Calculated properties

Q: What does HSE06 hybrid DFT give for a (110) slab of monoclinic Au$_{8}$Zn$_{2}$Sn (C2/m) (film thickness 7.7 Å)?
A: The near-Fermi-level density of states (DOS, window half-width ≈ 0.2 eV) is 0.254 states/eV per atom.

Task: estimate the SevenNet-l3i5 (machine-learned potential) result for neutral Ni$_\text{Si}$ in trigonal Ni$_{6}$BSi$_{2}$ (P31m) (pure-element reservoirs, 27-atom supercell).
Answer: E$_{f}$ 1.31 eV

Task: estimate the PET-OMat-S (machine-learned potential) result for orthorhombic SrRhZn (Pnma).
Answer: lowest ω$_{opt}$(Γ) (< 0 if imaginary) 58.76 cm⁻¹

Task: estimate the HSE06 hybrid DFT result for the (10-10) surface of Ti2GaN (P63/mmc) (10.3 Å film).
Answer: electron work function 3.96 eV

Q: What does DFT-LDA give for a two-dimensional (2D) nanosheet of monoclinic InAt$_{3}$ (C2/m) (1-layer)?
A: The IP is 6.01 eV.

Task: estimate the HSE06 hybrid DFT result for orthorhombic MgZr$_{3}$ (Fmmm).
Answer: near-Fermi-level density of states (DOS, window half-width ≈ 0.4 eV) 0.739 states/eV per atom

Q: What does r2SCAN meta-GGA give for Hg substituting for Pd in Ti3Pd (Pm-3n) (1 in 8)?
A: The substitutional energy is 0.75 eV.

Q: What does r2SCAN meta-GGA give for K3AgAu2As2 (C2/m)?
A: The V/N is 27.6 Å³/atom.

Q: What does GGA-PBEsol give for W$_\text{Ti}$ in tetragonal Ti$_{4}$N$_{5}$ (I4/m) (substituted fraction x = 1/16)?
A: The near-Fermi-level density of states (DOS, window half-width ≈ 0.4 eV) is 0.255 states/eV per atom.

Q: What does DD-r2SCANH give for Sb$_\text{S}$ in orthorhombic GaSF (Pnnm) (substituted fraction x = 1/8)?
A: The calculated widest DOS gap near the Fermi level E$_{F}$ is 2.357 eV, the calculated E$_{gap}$ (HOMO-LUMO) is 2.357 eV, the total magnetization of the cell is 1 μ_B and the maximum site-projected spin moment is 0.556 μ_B.

Task: estimate the HSE06 hybrid DFT result for Be$_\text{Si}$ in low cristobalite (SiO$_{2}$) (substituted fraction x = 1/8).
Answer: calculated widest DOS gap near the Fermi level E$_{F}$ 4.627 eV, calculated E$_{gap}$ (HOMO-LUMO) 1.697 eV, total magnetization of the cell 2 μ_B and maximum site-projected spin moment 0.409 μ_B
When undoped SiO2 (hexagonal, P3121) is measured, the band gap is 8.9 eV (direct).

Task: estimate the SevenNet-0+D3(BJ) (machine-learned potential) result for HfZrMo4O16 (Pm).
Answer: bulk elastic modulus 52 GPa

Task: estimate the B1WC result for monoclinic Mg$_{3}$SeTe$_{2}$ (Cm).
Answer: calculated E$_{g}$ 2.96 eV

Task: estimate the r2SCAN+SOC result for rhombohedral Rb$_{4}$BeP$_{2}$ (R-3m).
Answer: calculated E$_{g}$ 1.28 eV

Q: What does r2SCAN+rVV10 give for AgInSe2 (Pna21)?
A: The formation enthalpy is -0.50 eV atom⁻¹.
Experiment gives AgInSe2 (I-42d) a formation enthalpy of -241.8 kJ/mol.

Q: What does GGA-PBEsol give for Ni$_\text{Co}$ (site 1 of 2) in hexagonal FeCo$_{6}$Ge (P-6m2) (substituted fraction x = 1/18)?
A: The a is 4.966 Å, the c-axis length is 4.013 Å, the ⟨d$_{NN}$⟩ (dopant site, 12-fold coordination) is 2.476 Å and the relative change in volume per atom is 0.063 %.